Computed values

Q: What does HSE06 give for the In_Hf–H_i complex in baddeleyite-type hafnium(IV) oxide (charge -1, spin 1/2, about C1 symmetry, nucleus: Hf with 7 O at 2.10 to 2.24 Å and 1 H at 2.38 Å, with the most spin) (remark: hardly checked against measurements for such a metal; this charge is never the stable one; the orbital term is left out, and may be large; the isotropic part lacks core polarization)?
A: The ¹⁷⁷Hf principal hyperfine coupling constant (smallest in magnitude) is -0.47 MHz, the principal component of A(¹⁷⁷Hf) with the second-largest magnitude is -18.2 MHz and the ¹⁷⁷Hf principal hyperfine coupling constant (largest in magnitude) is -26.8 MHz.